Formula  Space group  experiment  Method  Calculated bandgap energy [eV]
Nb₆AuIn  F4₁32, cubic  -  r²SCAN  0.00
Pu2C3-type Th₂C₃  -  band gap = 0 eV (a metal, no gap)  r²SCAN  0.00
Bi₂O₃  Fd3̄m, cubic  Bi2O3 (tetragonal): band gap = 2.78 eV  HSE06  3.92
In₂(PCl₃)(PF₆)₂  R3, rhombohedral  -  r2SCAN+rVV10  4.50
GaVO4  Cmcm  -  DD-RSH-CAM with spin-orbit coupling  6.31
TaOBr₃  P2₁/m, monoclinic  -  DD-RSH-CAM with spin-orbit coupling  4.94
Ge₁₉S₂₂  Amm2, orthorhombic  -  HSE06  1.41
SrLaC₄  I4₁/amd, tetragonal  -  r²SCAN  0.00